First-principles data

Crystal	Space group	Theory	Result
monoclinic CuCd3Ti8	C2/m	DFT (PBEsol)	cell volume per atom 16.9 Å3/atom
tetragonal CoRhSrSi2	I-4m2	DFT (PBEsol)	single-crystal elastic constant C33 106.8 GPa; single-crystal elastic constant C44 85.29 GPa; VRH Poisson's ratio 0.206; longitudinal acoustic velocity (polycrystalline average) 5.662 km/s; vt (polycrystal) 3.447 km/s; θD from elastic constants 443.8 K